{"compound": "Zn4Cu4Ca(101) surface", "space_group": "No. 87", "system": "3.8 Å film", "method": "r2SCAN", "electron work function [eV]": 3.99}
{"compound": "AlPt5(100) surface", "space_group": "No. 12", "system": "22.9 Å film", "method": "HISS", "electron work function [eV]": 5.46}
{"compound": "IrMo(110) surface", "space_group": "No. 123", "system": "3.9 Å film", "method": "HSE06", "electron work function [eV]": 4.52}
{"compound": "MoHf2Si2(100) surface", "space_group": "No. 127", "system": "13.2 Å film", "method": "TM", "electron work function [eV]": 4.16}
{"compound": "Zn2IrTi(110) surface", "space_group": "No. 216", "system": "6.5 Å film", "method": "r2SCAN", "remark": "doubtful: the cell's symmetry or starting geometry may have kept it from a lower structure", "electron work function [eV]": 4.53}
{"compound": "Ti2Al", "space_group": "P63/mmc", "system": "(10-10) surface, 7.8 Å film", "method": "HSE12s", "electron work function [eV]": 4.03}
{"compound": "Ni2SrGe(11-20) surface", "space_group": "No. 166", "system": "6.1 Å film", "method": "PBEsol", "electron work function [eV]": 3.48}
{"compound": "Sn3In8(100) surface", "space_group": "No. 12", "system": "5.1 Å film", "method": "GAM", "electron work function [eV]": 3.97}
{"compound": "FeCuCa2O3S(100) surface", "space_group": "No. 129", "system": "9.4 Å film", "method": "HISS", "remark": "doubtful: this k-mesh is coarse for a metal", "electron work function [eV]": 4.08}
{"compound": "CaNiIn2", "system": "(001) film, about 8 Å thick", "method": "HSE06", "electron work function [eV]": 3.84}
{"compound": "AgPt5Ca6(010) surface", "space_group": "No. 65", "system": "7.3 Å film", "method": "PBEsol", "remark": "doubtful", "electron work function [eV]": 3.12}
{"compound": "Pd2ZrLa", "system": "(110) film, about 7 Å thick (on the ordered crystal's own axes)", "method": "BLYP", "electron work function [eV]": 2.09}
{"compound": "AlAuTi(11-20) surface", "space_group": "No. 194", "system": "6.6 Å film", "method": "r2SCAN+D3(BJ)+SOC", "electron work function [eV]": 4.73}
{"compound": "MnMgGe(100) surface", "space_group": "No. 129", "system": "9.6 Å film", "method": "optB86b-vdW", "electron work function [eV]": 4.40}
{"compound": "Sn4ZnRh2(10-11) surface", "space_group": "No. 166", "system": "11.1 Å film", "method": "HSE12s", "electron work function [eV]": 4.49}
{"compound": "Mg5Zn", "space_group": "P4/mmm", "system": "(110) surface, 8.9 Å film", "method": "r2SCAN-L", "electron work function [eV]": 3.73}
{"compound": "Mo3Ta2S10", "space_group": "No. 8", "system": "sheet, 1 layer", "method": "HISS", "electron work function [eV]": 6.27}
{"compound": "HfTiSi", "space_group": "Pnma", "system": "(010) surface, 9.1 Å film", "method": "r2SCAN", "electron work function [eV]": 3.74}
{"compound": "Mg4NiAu2", "space_group": "R-3m", "system": "(10-10) surface, 5.2 Å film", "method": "r2SCAN+rVV10", "electron work function [eV]": 3.80}
{"compound": "FeMn4Ta5(110) surface", "space_group": "No. 123", "system": "8.6 Å film", "method": "HISS", "electron work function [eV]": 4.77}
{"compound": "CaZrP", "space_group": "P4/nmm", "system": "(100) surface, 10.3 Å film", "method": "r2SCAN+SOC", "electron work function [eV]": 3.45}
{"compound": "Ga2Au2ScY", "system": "(11-20) film, about 9 Å thick", "method": "BEEF-vdW", "electron work function [eV]": 4.44}
{"compound": "NiTaSi(10-10) surface", "space_group": "No. 189", "system": "5.3 Å film", "method": "PBEsol", "electron work function [eV]": 4.08}
{"compound": "Ag5Pd6Mg(010) surface", "space_group": "No. 65", "system": "12.0 Å film", "method": "HSE06", "remark": "doubtful", "electron work function [eV]": 4.73}